{"compound": "O at the Σ5 (210)[001] symmetric tilt grain boundary in fcc Ir", "system": "solute coverage 1.21 atoms/nm²", "method": "DFT-r2SCAN", "remark": "this method missed its lab check", "solute segregation energy from its most stable site in bulk Ir to the most favourable segregation site (negative for exothermic segregation) [eV]": -1.36}